Computed values

| formula | space group | theory | theoretical smallest direct gap [eV] |
|---|---|---|---|
| Mg4SSe3 | Pmn21 | DD-RSH-CAM | 4.515 |